r2SCAN predicts that the Be2BaN2(101) surface (I4/mcm, tetragonal) (4.7 Å thin film) has a surface energy of 0.81 J/m2.

SCAN+rVV10 gives the In3Pd2(11-20) surface (P-3m1, trigonal) (4.5 Å thin film) (remark: doubtful: it includes the strain energy of another functional's geometry) a surface energy of 1.05 J/m2.

PET-OMat-S (machine-learned potential) gives the Pb4MgS2Se3(11-20) surface (R3m, rhombohedral) (6.2 Å thin film) (remark: doubtful: the cells may differ in a second way, such as a distortion that only some of them made, so their differences needn't come from the stated change) a surface energy of 0.44 J/m2.

PBEsol predicts that the NbTa2TiC4(110) surface (P4mm, tetragonal) (6.6 Å thin film) has a surface energy of 1.76 J/m2.

LAK gives the LiCl(110) surface (F-43m, cubic) (15.4 Å thin film) (remark: doubtful: it includes the strain energy of another functional's geometry) a surface energy of 0.32 J/m2.

vdW-DF3-opt1 predicts that the (110) surface of Zr4Al (I4/m) (19.8 Å film) (remark: doubtful: it includes the strain energy of another functional's geometry) has a surface energy of 2.15 J/m2.

PBEsol predicts that the SnHgCs2Te4(100) surface (I-42m, tetragonal) (9.0 Å thin film) has a surface energy of 0.17 J/m2.

PBEsol+D3(BJ) predicts that the Al2Zn3Mg2(110) surface (C2/m, monoclinic) (11.1 Å thin film) (remark: doubtful: it includes the strain energy of another functional's geometry) has a surface energy of 1.42 J/m2.

r2SCAN+D3(BJ)-ATM predicts that the (100) surface of BaScAu (P4/nmm) (14.5 Å film) has a surface energy of 0.85 J/m2.

PBEsol gives the (110) surface of NbIr8 (I4/mmm) (11.6 Å film) a surface energy of 3.18 J/m2.

r2SCAN predicts that the (001) surface of Ta3Zn2N (P4132) (5.2 Å film) has a surface energy of 2.82 J/m2.

rMS-RPBEl gives the Co2SrPAs(100) surface (I4mm, tetragonal) (5.7 Å thin film) (remark: doubtful: it includes the strain energy of another functional's geometry) a surface energy of 1.21 J/m2.

PBEsol predicts that the Ni3P(001) surface (Cmcm, orthorhombic) (13.1 Å thin film) has a surface energy of 2.27 J/m2.

PBEsol gives the CdK2Rb2P2(11-20) surface (R-3m, rhombohedral) (11.6 Å thin film) a surface energy of 0.26 J/m2.

HSE06 predicts that the (100) surface of RaPo3 (P4/mbm) (8.2 Å film) has a surface energy of 0.16 J/m2.

LDA gives the WTa6C7(100) surface (C2/m, monoclinic) (9.8 Å thin film) (remark: doubtful: it includes the strain energy of another functional's geometry) a surface energy of 2.56 J/m2.

HSE06 predicts that the CoFe2Mn(110) surface (Pmm2, orthorhombic) (10.2 Å thin film) (remark: doubtful: it includes the strain energy of another functional's geometry) has a surface energy of 1.93 J/m2.

PBEsol gives the HfMgO3(10-11) surface (R-3, rhombohedral) (13.1 Å thin film) a surface energy of 1.56 J/m2.

MACE-MPA-0 (machine-learned potential) predicts that the NiPtFeMo(100) surface (I-4m2, tetragonal) (5.4 Å thin film) has a surface energy of 2.37 J/m2.

PET-OMat-S (machine-learned potential) predicts that the Ni7Zr2(001) surface (C2/m, monoclinic) (11.9 Å thin film) has a surface energy of 2.14 J/m2.

PET-OMat-S (machine-learned potential) predicts that the (110) surface of MoMnAs (F-43m) (9.9 Å film) has a surface energy of 1.82 J/m2.

vdW-DF3-opt2 predicts that the Bi3CuO6(110) surface (P2/m, monoclinic) (9.5 Å thin film) (remark: doubtful: it includes the strain energy of another functional's geometry) has a surface energy of 0.60 J/m2.

HSE06 predicts that the CuAg2Mg(100) surface (I-4m2, tetragonal) (5.9 Å thin film) (remark: doubtful: it includes the strain energy of another functional's geometry) has a surface energy of 0.98 J/m2.

PBEsol gives the HgIn4Se3(110) surface (Pmn21, orthorhombic) (12.0 Å thin film) a surface energy of 0.36 J/m2.